DFT results

NaGaCr2O8 [C2/m] was studied in r2SCAN0, where its computed direct band gap equals 4.599 eV. Within HSE06, Al2InAs3 [Cmc21] (-1.5% uniaxial strain along [001]) is found to have a computed direct band gap of 1.952 eV, an elastic strain energy of 2.280 meV per atom and a uniaxial stress (+ tensile, − compressive) of -1.981 GPa. Within M06-SX, Cd5HgS3Te3 [Cm] is found to have a computed direct band gap of 1.154 eV. InGaAl5P7 [R3m] (+2% biaxial strain in the (0001) plane) was studied in HSE06, where its computed direct band gap equals 2.149 eV, its hole eff. mass (directional harmonic avg.) equals 0.402 m₀, its elastic strain energy equals 9.769 meV per atom and its avg. in-plane stress (+ = tension) equals 3.591 GPa. Within B1WC, SrCaO4 [C2/m] is found to have a computed direct band gap of 4.030 eV. Within mTASK, LaInTeSe [R3m] (on the lattice of SmInTeSe) is found to have a computed direct band gap of 1.714 eV. Experimentally, CuGaTe2 (I-42d) has a band gap of 1.24 eV (300 K, p-type). chalcopyrite copper gallium telluride was studied in B1WC, where its computed direct band gap equals 1.238 eV. In2Al4P3Sb3 [P-4m2] was studied in N12-SX, where its computed direct band gap equals 1.204 eV. Within rev-vdW-DF2, W4SeTe7 [Pm] is found to have a computed direct band gap of 0.809 eV. AgCuZnSiSe4 [I-4] was studied in HSE06, where its computed direct band gap equals 1.468 eV and its median energy of optical excitations equals 6.061 eV. BaSiSb2O8 [C2/m] was studied in DD-r2SCANH, where its computed direct band gap equals 5.323 eV. CsRbH2Cl4 [I422] (at 1.5 GPa) was studied in PBEsol, where its computed direct band gap equals 5.613 eV. C8H10FNO [P-1] was studied in evGW@r2SCAN, where its computed direct band gap equals 6.452 eV. Li6PO5I [F-43m] was studied in r²SCAN, where its computed direct band gap equals 6.242 eV. Mg2SnCdSe4 [C2/m] was studied in HSE06, where its computed direct band gap equals 2.153 eV. C13H11Br2N2Sb [Cm] (+2% biaxial strain in the (001) plane) was studied in PBEsol, where its computed direct band gap equals 1.988 eV.